OH-covered a-SiO2 with 4.1 OH sites per nm², reaction O-H* + O-SiHMe(OEt)* → (O)2SiHMe* + EtOH (later ligand exchange; following O-H* + SiHMe(OEt)2 → O-SiHMe(OEt)* + EtOH; the grafted Si is bonded to one O of the surface), periodic cell with a 1.45 nm² cross section | HSE06-D3(BJ)//r2SCAN+rVV10 (remark: one patch of a glass that a learned potential made; the reference surface relaxed to a lower form) | slab LUMO energy relative to vacuum after the reaction step (any gaseous product removed) -1.60 eV